DFT results

formula; space group; system; functional; remark; result
AlAu₃; Imm2, no. 44; -; GGA-PBEsol; -; "theoretical density 15.52 g/cm3; avg. NN distance r_NN 2.636 angstrom; lattice constant a 2.991 angstrom; cell length b 9.269 angstrom; lattice constant c 4.768 angstrom"
AgLuF₄; P4/mmm, no. 123; -; r²SCAN; -; median optical transition energy 12.22 eV
BiAlCa₂O₆; I4/m, no. 87; -; r²SCAN; doubtful; m_h* (harmonic average over directions) 1.758 mₑ
HfNi4Cu; F-43m; on the lattice of TaNi4Cu; TM; -; N(E) within ~0.2 eV of E_F 0.583 states/eV per atom